Formula & Space group & System & Functional & Remark & Result \\
\hline
NbTa2CN2 & P-6m2 & - & r²SCAN & - & density of states within about 0.2 eV of the Fermi energy 0.387 states/eV per atom \\
SnCdSeTe & R3m & - & PW91 & - & density of states within about 0.2 eV of the Fermi energy 0.135 states/eV per atom \\
Ti$_2$Nb$_3$Mo$_3$ & Pmm2 & - & r²SCAN+rVV10 & - & density of states within about 0.2 eV of the Fermi energy 1.175 states/eV per atom \\
RuNiAl$_2$ & P4/mmm & +1% biaxial strain in the (001) plane & PBEsol & - & density of states within about 0.2 eV of the Fermi energy 0.346 states/eV per atom; avg. Fermi velocity v$_F$ 5.331 10⁵ m/s; E$_{strained}$ − E$_{unstrained}$ 2.369 meV/atom; mean biaxial stress (tension positive) 3.349 GPa \\
AgZr2 & I4/mmm & - & PBEsol & - & density of states within about 0.2 eV of the Fermi energy 0.655 states/eV per atom; avg. Fermi velocity v$_F$ 4.100 10⁵ m/s \\
CuAlSn$_2$O$_6$ & Pmm2 & - & PBEsol & doubtful & density of states within about 0.2 eV of the Fermi energy 0.143 states/eV per atom; spin polarisation of the electronic states near the Fermi level -52.36 % \\
HgSnSe3 & P3m1 & +3.6% uniaxial strain along [11-20] & PBE+D3(BJ) & - & density of states within about 0.2 eV of the Fermi energy 0.500 states/eV per atom; E$_{strained}$ − E$_{unstrained}$ 4.316 meV/atom; σ (uniaxial, tension positive) 1.522 GPa \\
HgS (mercury sulfide) & P3$_1$21 & - & LAK & - & density of states within about 0.2 eV of the Fermi energy 0.216 states/eV per atom \\
Fe$_4$Co$_3$Ni & Cmmm & - & PBEsol & - & density of states within about 0.2 eV of the Fermi energy 0.999 states/eV per atom; spin polarisation of the electronic states near the Fermi level -70.17 %; maximum local spin moment 2.675 Bohr magnetons \\
TaOTe & Pmn21 & - & PBE & - & density of states within about 0.2 eV of the Fermi energy 0.615 states/eV per atom \\
Ta$_2$Nb$_2$CN$_3$ & Cm & +3% uniaxial strain along [100] & LAK & - & density of states within about 0.2 eV of the Fermi energy 0.300 states/eV per atom \\
GdYO$_2$ & R3m & - & PBE & doubtful & density of states within about 0.2 eV of the Fermi energy 0.779 states/eV per atom; spin polarisation of the electronic states near the Fermi level 6.14 % \\
V$_2$NbN$_3$ & P$\bar{3}$m1 & - & r²SCAN & - & density of states within about 0.2 eV of the Fermi energy 0.702 states/eV per atom \\
FeIr$_3$PtNi$_3$ & P$\bar{4}$m2 & - & PBE & - & density of states within about 0.2 eV of the Fermi energy 1.202 states/eV per atom; spin polarisation of the electronic states near the Fermi level 6.33 %; maximum local spin moment 2.613 Bohr magnetons \\
FeNbSe$_4$ & - & two-dimensional (2D) nanosheet & PBEsol & - & density of states within about 0.2 eV of the Fermi energy 0.262 states/eV per atom \\
PIrO$_3$ & P4mm & at 5 GPa & r²SCAN+rVV10 & - & density of states within about 0.2 eV of the Fermi energy 0.467 states/eV per atom \\
AuTlSe$_2$ & I$\bar{4}$m2 & - & PBEsol & - & density of states within about 0.2 eV of the Fermi energy 0.699 states/eV per atom; avg. Fermi velocity v$_F$ 4.360 10⁵ m/s \\
NbWTe4 & P-6m2 & - & rVV10 & - & density of states within about 0.2 eV of the Fermi energy 0.581 states/eV per atom; modulus of rigidity (Hill average) 23.40 GPa; Young's modulus (Voigt–Reuss–Hill average) 58.55 GPa; elastic modulus C$_{11}$ 102.9 GPa; elastic modulus C$_{12}$ 31.35 GPa; elastic modulus C$_{13}$ 16.69 GPa \\
Ni$_3$Pd & P$\bar{6}$m2 & - & WC & - & density of states within about 0.2 eV of the Fermi energy 2.116 states/eV per atom; avg. Fermi velocity v$_F$ 1.877 10⁵ m/s; spin polarisation of the electronic states near the Fermi level -81.15 %; maximum local spin moment 0.763 Bohr magnetons \\
Co$_2$NiSn$_2$S$_2$ & C2/m & - & PBE & - & density of states within about 0.2 eV of the Fermi energy 0.546 states/eV per atom; spin polarisation of the electronic states near the Fermi level 9.80 %; maximum local spin moment 0.669 Bohr magnetons \\
NbWS$_3$Se & P3m1 & +2% biaxial strain in the (0001) plane, other dimensions held & GFN1-xTB (tight binding) & - & density of states within about 0.2 eV of the Fermi energy 0.775 states/eV per atom; E$_{strained}$ − E$_{unstrained}$ 7.673 meV/atom; mean biaxial stress (tension positive) 3.331 GPa \\
Si$_4$GeC$_3$ & Cm & - & r²SCAN & - & density of states within about 0.2 eV of the Fermi energy 0.121 states/eV per atom \\
Ta$_2$NbP$_3$ & P$\bar{6}$2m & - & r²SCAN & - & density of states within about 0.2 eV of the Fermi energy 0.337 states/eV per atom \\
PdMoTe4 & P-3m1 & at 0.5 GPa & rev-vdW-DF2 & - & density of states within about 0.2 eV of the Fermi energy 0.645 states/eV per atom \\
TlCu$_4$Se$_3$ & P4/mmm & - & PBE & - & density of states within about 0.2 eV of the Fermi energy 0.388 states/eV per atom \\
ScBi & Fm-3m & - & LDA & - & density of states within about 0.2 eV of the Fermi energy 0.200 states/eV per atom; avg. Fermi velocity v$_F$ 6.461 10⁵ m/s; modulus of rigidity (Hill average) 35.63 GPa; Young's modulus (Voigt–Reuss–Hill average) 91.44 GPa; elastic modulus C$_{11}$ 164.4 GPa; elastic modulus C$_{12}$ 23.28 GPa \\
WMoO$_5$ & Amm2 & +3.6% biaxial strain in the (001) plane, other dimensions held & revTPSS & - & density of states within about 0.2 eV of the Fermi energy 0.408 states/eV per atom \\
ScAg$_2$ & I4/mmm & - & r²SCAN & - & density of states within about 0.2 eV of the Fermi energy 0.370 states/eV per atom; avg. Fermi velocity v$_F$ 5.531 10⁵ m/s \\
SiC (silicon carbide) & P$\bar{6}$m2 & - & PBE & - & density of states within about 0.2 eV of the Fermi energy 0.291 states/eV per atom; avg. Fermi velocity v$_F$ 10.75 10⁵ m/s; E − E(P63mc) 1308 meV/atom \\
PtCuSn$_2$ & P$\bar{3}$m1 & +2% biaxial strain in the (0001) plane & PBEsol & - & density of states within about 0.2 eV of the Fermi energy 0.404 states/eV per atom; avg. Fermi velocity v$_F$ 8.703 10⁵ m/s; E$_{strained}$ − E$_{unstrained}$ 8.076 meV/atom; mean biaxial stress (tension positive) 3.276 GPa \\
La$_2$MnAlO$_6$ & P4/mmm & at 5 GPa & PBEsol & doubtful & density of states within about 0.2 eV of the Fermi energy 0.176 states/eV per atom; spin polarisation of the electronic states near the Fermi level -35.28 % \\
AgCu$_2$Au & P3m1 & on the lattice of AgCu2In & PBEsol & doubtful & density of states within about 0.2 eV of the Fermi energy 0.294 states/eV per atom \\